Simulation summary

crystal	space group	case	functional	remark	isotropic hf interaction constant a of ⁶⁹Ga [MHz]	⁶⁹Ga anisotropic hyperfine parameter b (A∥ = a + 2b) [MHz]
beta-Ga2O3	C2/m	Li on Ga's site next to Sn on Ga's site, charge +1, spin 1, on the Ga site with 4 O at a mean 1.84 Å and the Ga site with 6 O at a mean 2.00 Å, about Cs symmetry, nucleus: Ga with 6 O at 1.93 to 2.07 Å, 2.01 Å from the atom with the most spin, mean of 2 alike	r2SCAN on HSE06 geometries	the isotropic part lacks core polarization; in a test radical the isotropic part was over 25% off the all-electron value	-29.7	-0.35
wurtzite GaN	P63mc	Zn on Ga's site next to Zn on Ga's site, charge 0, spin 1, about Cs symmetry, nucleus: Ga with 4 N at 1.93 to 1.95 Å, 1.93 Å from the atom with the most spin	PBEsol on HSE06 geometries	probably depends on the cell's size; the isotropic part lacks core polarization	-34.6	-0.33